First-principles data

At the hybrid DFT (HSE06) level, the nitrogen-vacancy pair (N_O–V_O) in beta-Ga2O3 (in the lowest form on its migration path) (remark: a rival form or path lies close; not checked against measurements) shows a relaxation volume (charge +1, Fermi level at the valence band top) of 4.2 Å³ and a relaxation volume (charge +1, Fermi level at the conduction band bottom) of 11.6 Å³.

At the DD-r²SCAN level, the titanium-vacancy pair (Ti_Zr–V_Zr) in m-ZrO2 (in its lowest form at each charge) (remark: not checked against measurements) shows a relaxation volume (charge -4, Fermi level at the valence band top) of 9.5 Å³, a relaxation volume (charge -4, Fermi level at the conduction band bottom) of 8.2 Å³, a slope of the formation energy with tensile biaxial strain in the (001) plane (charge -4, Fermi level at the valence band top) of -169 meV/% and a slope of the formation energy with tensile strain under uniaxial stress along [100] (charge -4, Fermi level at the valence band top) of -204 meV/%.

At the hybrid DFT (HSE06) level, Pb on Si's site in beta-Si3N4 (P63/m) (in its lowest form at each charge) (remark: not checked against measurements) shows a relaxation volume (charge -2, Fermi level at the valence band top) of 11.8 Å³, a relaxation volume (charge -2, Fermi level at the conduction band bottom) of 7.4 Å³, a slope of the formation energy with tensile biaxial strain in the (001) plane (charge -2, Fermi level at the valence band top) of -397 meV/%, a slope of the formation energy with tensile strain under uniaxial stress along [100] (charge -2, Fermi level at the valence band top, minimum over orientations) of -278 meV/% and a slope of the formation energy with tensile strain under uniaxial stress along [100] (charge -2, Fermi level at the valence band top, maximum over orientations) of 35 meV/%.

At the DFT (PBEsol) level, a fluorine interstitial (F_i) in diamond-cubic Ge (Fd-3m) (in the lowest form on its migration path) (remark: the same calculation in r2SCAN missed its lab check) shows a relaxation volume (charge -1, Fermi level at the valence band top) of 5.9 Å³ and a relaxation volume (charge -1, Fermi level at the conduction band bottom) of -1.2 Å³.

According to DFT (r2SCAN), interstitial F next to interstitial H in alpha-quartz SiO2 (P3221) (in its lowest form at each charge) (remark: the pair may not be bound; not checked against measurements) has a relaxation volume (charge -2, Fermi level at the valence band top) of 26.1 Å³, a relaxation volume (charge -2, Fermi level at the conduction band bottom) of -3.7 Å³, a slope of the formation energy with tensile biaxial strain in the (001) plane (charge -2, Fermi level at the valence band top) of -107 meV/%, a slope of the formation energy with tensile strain under uniaxial stress along [100] (charge -2, Fermi level at the valence band top, minimum over orientations) of -49 meV/% and a slope of the formation energy with tensile strain under uniaxial stress along [100] (charge -2, Fermi level at the valence band top, maximum over orientations) of -40 meV/%.

According to DFT (r2SCAN), a nitrogen interstitial (N_i) in IrSi (Pnma) (most stable site, N next to 1 Si and 3 Ir) (remark: rough, from a coarse k-mesh) has a relaxation volume of 8.6 Å³.

At the DFT (r2SCAN) level, Co on Ga's site in InGaZnO4 (P2/m) (with its cations ordered, in its lowest form at each charge) (remark: not checked against measurements) shows a relaxation volume (charge -1, Fermi level at the valence band top) of 1.3 Å³ and a relaxation volume (charge -1, Fermi level at the conduction band bottom) of -1.9 Å³.

According to DFT (r2SCAN), manganese on the lanthanum site (Mn_La) in hexagonal La2O3 (in its lowest form at each charge) (remark: not checked against measurements) has a relaxation volume (charge 0) of -5.3 Å³.

At the DD-r²SCAN level, sodium on the aluminum site (Na_Al) in corundum (Al2O3) (in its lowest form at each charge) (remark: not checked against measurements) shows a relaxation volume (charge -2, Fermi level at the valence band top) of 9.5 Å³, a relaxation volume (charge -2, Fermi level at the conduction band bottom) of -6.6 Å³, a slope of the formation energy with tensile biaxial strain in the (001) plane (charge -2, Fermi level at the valence band top) of -453 meV/% and a slope of the formation energy with tensile strain under uniaxial stress along [100] (charge -2, Fermi level at the valence band top) of -160 meV/%.

According to DFT (r2SCAN), Cl bound to the Au vacancy in AuAl2 (Fm-3m) (Cl next to 8 Al) (remark: rough, from a coarse k-mesh) has a relaxation volume of 11.3 Å³.

At the hybrid DFT (HSE06) level, fluorine on the oxygen site (F_O) in wurtzite BeO (in its lowest form at each charge) (remark: not checked against measurements) shows a relaxation volume (charge +1, Fermi level at the valence band top) of 2.1 Å³, a relaxation volume (charge +1, Fermi level at the conduction band bottom) of 10.1 Å³, a slope of the formation energy with tensile biaxial strain in the (001) plane (charge +1, Fermi level at the valence band top) of 5 meV/% and a slope of the formation energy with tensile strain under uniaxial stress along [100] (charge +1, Fermi level at the valence band top) of 2 meV/%.

According to DFT (r2SCAN), a silicon interstitial (Si_i) in Ti5Si3 (P63/mcm) has a relaxation volume (192-site supercell) of 12.6 Å³ and a distance from the defect atom to the nearest Ti atom of 2.41 Å.

At the hybrid DFT (HSE06) level, a titanium interstitial (Ti_i) in BN (F-43m) (in the lowest form on its migration path) (remark: a rival form or path lies close; not checked against measurements) shows a relaxation volume (charge +2, Fermi level at the valence band top) of 19.2 Å³ and a relaxation volume (charge +2, Fermi level at the conduction band bottom) of 20.2 Å³.

At the DFT (r2SCAN) level, a rhodium interstitial (Rh_i) in Rh (Fm-3m) (in an open site, not as a dumbbell, lowest such form found) shows a relaxation volume (108-site supercell) of 27.7 Å³, a vibrational formation entropy of 12.9 k_B and a Bader charge of the interstitial Rh atom of 0.00 e.

At the DFT (PBEsol) level, the titanium-vacancy pair (Ti_Mg–V_Mg) in MgO (Fm-3m) (in the lowest form on its migration path) (remark: not checked against measurements) shows a relaxation volume (charge 0) of 0.3 Å³.

According to DD-r²SCAN, the nitrogen-hydrogen pair (N_O–H_i) in ferroelectric orthorhombic HfO2 (in its lowest form at each charge) (remark: not checked against measurements) has a relaxation volume (charge -2, Fermi level at the valence band top) of 6.6 Å³, a relaxation volume (charge -2, Fermi level at the conduction band bottom) of 3.0 Å³, a slope of the formation energy with tensile biaxial strain in the (001) plane (charge -2, Fermi level at the valence band top) of -72 meV/% and a slope of the formation energy with tensile strain under uniaxial stress along [100] (charge -2, Fermi level at the valence band top) of 38 meV/%.

According to DFT (r2SCAN), diffusion of interstitial hydrogen in WC (P-6m2) (at the highest saddle for diffusion in three dimensions, H next to 1 C, host C displaced off the lattice sites) (remark: rough, from a coarse k-mesh) has a relaxation volume of 3.4 Å³.

According to DD-r²SCAN, aluminum on the silicon site (Al_Si) in 3C-SiC (F-43m) (in its lowest form at each charge) (remark: not checked against measurements) has a relaxation volume (charge 0) of 3.7 Å³, a slope of the formation energy with tensile biaxial strain in the (001) plane (charge 0) of -73 meV/%, a slope of the formation energy with tensile strain under uniaxial stress along [110] (charge 0, minimum over orientations) of -61 meV/% and a slope of the formation energy with tensile strain under uniaxial stress along [110] (charge 0, maximum over orientations) of -17 meV/%.

At the hybrid DFT (HSE06) level, the lithium-oxygen pair (Li_Al–O_N) in wurtzite AlN (P63mc) (in its lowest form at each charge) (remark: not checked against measurements) shows a relaxation volume (charge 0) of 1.8 Å³, a slope of the formation energy with tensile biaxial strain in the (001) plane (charge 0) of -88 meV/%, a slope of the formation energy with tensile strain under uniaxial stress along [100] (charge 0, minimum over orientations) of -34 meV/% and a slope of the formation energy with tensile strain under uniaxial stress along [100] (charge 0, maximum over orientations) of -26 meV/%.

According to DFT (r2SCAN), a silicon interstitial (Si_i) in TiSi2 (Fddd) (with a the shortest axis and c the longest) (remark: a host atom left its site as it relaxed; another form has nearly the same energy) has a relaxation volume (192-site supercell) of 18.3 Å³, a distance from the defect atom to the nearest Si atom of 2.24 Å and a Bader charge of the Si defect atom of -0.81 e.

According to DD-r²SCAN, nitrogen on the oxygen site (N_O) in bixbyite Y2O3 (in its lowest form at each charge) (remark: not checked against measurements) has a relaxation volume (charge +2, Fermi level at the valence band top) of 5.1 Å³ and a relaxation volume (charge +2, Fermi level at the conduction band bottom) of 14.4 Å³.

According to hybrid DFT (HSE06), the magnesium-vacancy pair (Mg_Ti–V_O) in anatase TiO2 (I41/amd) (in its lowest form at each charge) (remark: not checked against measurements) has a relaxation volume (charge 0) of 5.0 Å³, a slope of the formation energy with tensile biaxial strain in the (001) plane (charge 0) of -60 meV/%, a slope of the formation energy with tensile strain under uniaxial stress along [100] (charge 0, minimum over orientations) of -64 meV/% and a slope of the formation energy with tensile strain under uniaxial stress along [100] (charge 0, maximum over orientations) of 17 meV/%.

At the DFT (r2SCAN) level, carbon on the silicon site (C_Si) in TaSi2 (P6222) shows a relaxation volume (243-site supercell) of -6.7 Å³, a distance from the defect atom to the nearest Ta atom of 2.41 Å, a displacement of the C defect atom from the center of its site of 0.13 Å and a Bader charge of the C defect atom of -1.21 e.

At the DFT (PBEsol) level, Sn on Co's site in fluorite-type CoSi2 (Fm-3m) (remark: not checked against measurements) shows a relaxation volume of 19.8 Å³, a slope of the formation energy with tensile biaxial strain in the (001) plane of -187 meV/% and a slope of the formation energy with tensile strain under uniaxial stress along [100] of -58 meV/%.